DFT results

amorphous HfO2 with 6.7 OH per nm², reaction O-H* + Hf(MeCp)2Me(OMe) → O-Hf(MeCp)2(OMe)* + CH4 (Hf(MeCp)2Me(OMe) = methoxo(methyl)bis(methylcyclopentadienyl)hafnium) at a full inhibitor layer of ethanol (bound by EtOH + OH* → C2H5O* + H2O; 5.9 per nm²), 1.19 nm² cell, gas at 10 Pa
functional: transition-state theory on HSE06-D3(BJ)//r2SCAN+rVV10
remark: not checked against measurements; a higher saddle may lie on the way; a surface atom is drawn up, over an unknown barrier; an unconfirmed saddle; one patch of a glass that a learned potential made; with estimated vibrations
log10 of the net rate per site in s⁻¹, ignoring competing reactions (150 °C): -36.1
log10 of the net rate per site in s⁻¹, ignoring competing reactions (250 °C): -30.2
log10 of the net rate per site in s⁻¹, ignoring competing reactions (350 °C): -26.1